compound & space group & system & functional & remark & highest zone-center phonon [cm⁻¹] \\
\hline
FrKI2 & R-3m & -1.5% biaxial strain parallel to (0001) & PBEsol & without LO-TO splitting & 107 \\
ordered Cd0.75Zn0.25Te & Pmm2 & - & PBEsol & without LO-TO splitting & 173 \\
ordered Zn0.5Hg0.5Te & P3m1 & -1.5% biaxial strain parallel to (11-20) & r²SCAN & without LO-TO splitting & 188 \\
ordered Mg0.5Zn0.5Te & Pmc21 & (100) biaxial strain, ε∥ = +2.4%, ε⊥ = 0 & PBEsol & without LO-TO splitting & 241 \\
K2AgRhH6 & P-3m1 & - & PET-OMAD-S (machine-learned potential) & without LO-TO splitting & 1836 \\
Y2BiO2 & I4/mmm & -2.4% biaxial strain in the (100) plane & HSE06 & without LO-TO splitting & 550 \\
Ba4Hf3ZrO12 & P4/mmm & - & PBEsol & without LO-TO splitting & 735 \\
Sc2PdAg & P4/mmm & - & r²SCAN & without LO-TO splitting & 250 \\
ordered Cd0.25Hg0.75S0.25Te0.75 & Amm2 & +1.6% biaxial strain parallel to (001) & PET-OMAD-S (machine-learned potential) & without LO-TO splitting & 217 \\
CdSnAsSb & R3m & +4.5% uniaxial strain along [0001], other dimensions held & PBEsol & without LO-TO splitting & 209 \\
C11b Ti2Pd & - & - & PBEsol & without LO-TO splitting & 319 \\
PtCu2Al & I-4m2 & lattice parameters set to PtNi2Al values & PBEsol & without LO-TO splitting & 328 \\
ordered Rb0.75K0.25I & Cmmm & -2% biaxial strain parallel to (001) & r2SCAN+D3(BJ)-ATM & without LO-TO splitting & 117 \\
Ag7Al & Fm-3m & - & PET-OMat-S (machine-learned potential) & without LO-TO splitting & 179 \\
HfPt3S8 & P-3m1 & +1.5% biaxial strain parallel to (0001) & r2SCAN+D3(BJ) & without LO-TO splitting & 341 \\
Sc4S2TeSeH4 & C2/m & - & PET-OMAD-S (machine-learned potential) & without LO-TO splitting & 1194 \\
AcAgOS & P4/nmm & lattice parameters set to AcAgOSe values & PBEsol & without LO-TO splitting & 424 \\
Ag2HgGeSSe3 & Cm & +0.5% biaxial strain parallel to (001) & PET-OMAD-S (machine-learned potential) & without LO-TO splitting & 335 \\
ordered In0.2Al0.8P0.4As0.6 & R3m & - & PET-OMat-S (machine-learned potential) & without LO-TO splitting & 429 \\
NiPt & Pm-3m & lattice parameters set to NiAl values & LDA & without LO-TO splitting & 276 \\
antiperovskite La3InO & - & - & PBEsol & without LO-TO splitting & 354 \\
Li2LaGaO4 & I-42m & - & MACE-MPA-0 (machine-learned potential) & without LO-TO splitting & 588 \\
Cs2AsOF5 & I4mm & - & PBEsol & without LO-TO splitting & 843 \\
lanthanum digermanide & I41/amd & lattice parameters set to LaSi2 values & LDA & without LO-TO splitting & 285 \\